Simulation summary

Task: estimate the LDA result for Ta₄Ru₂NiAl₉ (P4mm, no. 99) (-4.5% equibiaxial strain in (001), other strain components zero).
Answer: near-Fermi-level density of states (DOS, window half-width ≈ 0.4 eV) 0.616 states/eV per atom

Q: What does PBEsol+SOC give for ZnCuAl4O8 (F-43m) (at 8 GPa)?
A: The near-Fermi-level density of states (DOS, window half-width ≈ 0.4 eV) is 0.245 states/eV per atom, the largest single-site spin moment (m_max) is 0.615 μB and the maximum absolute m_orb over all atomic sites is 0.147 μB.

Task: estimate the PBEsol result for MnRu2Ga (R-3m) (-1.5% biaxial strain in the (10-10) plane).
Answer: near-Fermi-level density of states (DOS, window half-width ≈ 0.4 eV) 0.442 states/eV per atom, largest single-site spin moment (m_max) 2.469 μB, strain energy Es 9.240 meV/atom and mean in-plane normal stress in the tension-positive convention -7.833 GPa

Q: What does MS0 give for Ge7SiC8 (R3m) (at 1.5 GPa)?
A: The near-Fermi-level density of states (DOS, window half-width ≈ 0.4 eV) is 0.145 states/eV per atom.

Task: estimate the r²SCAN result for FeNi₂ (Pnma, no. 62).
Answer: near-Fermi-level density of states (DOS, window half-width ≈ 0.4 eV) 0.718 states/eV per atom, DOS spin polarization near EF -63.62 % and largest single-site spin moment (m_max) 2.996 μB

Q: What does PBEsol give for Zn2SbTi3O8 (R-3m) (+1% biaxial strain in the (10-10) plane)?
A: The near-Fermi-level density of states (DOS, window half-width ≈ 0.4 eV) is 0.354 states/eV per atom, the strain energy Es is 1.820 meV/atom and the mean in-plane normal stress in the tension-positive convention is 2.424 GPa.

Q: What does GW (G₀W₀@PBEsol) give for Co (Fm-3m, no. 225) (ferromagnetic alignment)?
A: The near-Fermi-level density of states (DOS, window half-width ≈ 0.4 eV) is 1.077 states/eV per atom and the DOS spin polarization near EF is -69.38 %.

Task: estimate the r²SCAN result for NbSe (Cmcm, no. 63).
Answer: near-Fermi-level density of states (DOS, window half-width ≈ 0.4 eV) 0.686 states/eV per atom, GH 81.91 GPa, VRH Young's modulus 209.1 GPa, Poisson's ratio (Voigt–Reuss–Hill average) 0.276, longitudinal sound speed in the polycrystalline material 5.751 km/s and S-wave velocity of the polycrystalline material 3.197 km/s

Q: What does r²SCAN give for Ca₃Cu₇MgZn (R-3m, no. 166) (R-3m ordering, 0% unlike pairs)?
A: The near-Fermi-level density of states (DOS, window half-width ≈ 0.4 eV) is 0.464 states/eV per atom and the energy relative to the R3m ordering is 5.246 meV/atom.

Task: estimate the PBEsol result for Au₈In₂SnPbSb₄ (Cmmm, no. 65) (sheared by +4.5% between the [100] and [010] axes).
Answer: near-Fermi-level density of states (DOS, window half-width ≈ 0.4 eV) 0.429 states/eV per atom, strain energy Es -0.101 meV/atom and tangential stress -0.015 GPa

Task: estimate the rev-vdW-DF2 result for Pt2S2SeTe (P1) (P1 order with 50% unlike pairs).
Answer: near-Fermi-level density of states (DOS, window half-width ≈ 0.4 eV) 0.284 states/eV per atom and energy per atom referenced to the Cm-ordered phase with 46% unlike pairs 5.286 meV/atom

Task: estimate the rev-vdW-DF2 result for ZrMo₂S₈ (C2/m, no. 12).
Answer: near-Fermi-level density of states (DOS, window half-width ≈ 0.4 eV) 0.316 states/eV per atom

Task: estimate the r²SCAN result for Al₆N₄PAs (P3m1, no. 156).
Answer: near-Fermi-level density of states (DOS, window half-width ≈ 0.4 eV) 0.076 states/eV per atom, GH 68.52 GPa, VRH Young's modulus 176.4 GPa, elastic tensor component C11 233.4 GPa, elastic tensor component C12 73.65 GPa and elastic tensor component C13 94.98 GPa

Q: What does WC give for Nb₂RuAg₃ (P6₃/mmc, no. 194)?
A: The near-Fermi-level density of states (DOS, window half-width ≈ 0.4 eV) is 1.051 states/eV per atom.

Task: estimate the PBEsol result for Cr₂TaNbC₄ (R-3m, no. 166) (R-3m ordering, 40% unlike pairs).
Answer: near-Fermi-level density of states (DOS, window half-width ≈ 0.4 eV) 0.597 states/eV per atom, DOS spin polarization near EF 36.27 % and largest single-site spin moment (m_max) 1.513 μB

Q: What does r²SCAN give for CoB2O4 (C2/c) (spins up-down-up-down)?
A: The near-Fermi-level density of states (DOS, window half-width ≈ 0.4 eV) is 0.397 states/eV per atom, the largest single-site spin moment (m_max) is 2.587 μB and the energy referenced to the solution from a parallel initial spin alignment is 447.8 meV per Co atom.

Task: estimate the HSE06 result for Ti₂RuNi₂Si₅ (P4/mmm, no. 123).
Answer: near-Fermi-level density of states (DOS, window half-width ≈ 0.4 eV) 0.352 states/eV per atom

Q: What does LDA give for In₄CuO₇ (C2/m, no. 12) (with the lattice vectors of Y₄CuO₇)?
A: The near-Fermi-level density of states (DOS, window half-width ≈ 0.4 eV) is 0.077 states/eV per atom.

Q: What does rSCAN give for Ir₂RhS₈ (P-1, no. 2)?
A: The near-Fermi-level density of states (DOS, window half-width ≈ 0.4 eV) is 0.323 states/eV per atom.

Task: estimate the PBEsol result for Pd₉NiAg₂ (P4/mmm, no. 123) (-3% equibiaxial strain in (001), other strain components zero).
Answer: near-Fermi-level density of states (DOS, window half-width ≈ 0.4 eV) 1.204 states/eV per atom, DOS spin polarization near EF -18.56 % and mean in-plane normal stress in the tension-positive convention -14.38 GPa

Q: What does PBEsol give for P₁₃C₂ (R-3m, no. 166)?
A: The near-Fermi-level density of states (DOS, window half-width ≈ 0.4 eV) is 0.391 states/eV per atom.

Task: estimate the optB88-vdW result for WSi2 (Pnma).
Answer: near-Fermi-level density of states (DOS, window half-width ≈ 0.4 eV) 0.103 states/eV per atom

Q: What does BEEF-vdW give for Te3As4 (R-3m) (+3% uniaxial strain along [0001]) (remark: doubtful: the k-mesh, or the interpolation on it, may be too coarse)?
A: The near-Fermi-level density of states (DOS, window half-width ≈ 0.4 eV) is 0.199 states/eV per atom.

Task: estimate the WC result for KPb3 (R-3m) (remark: doubtful).
Answer: near-Fermi-level density of states (DOS, window half-width ≈ 0.4 eV) 0.507 states/eV per atom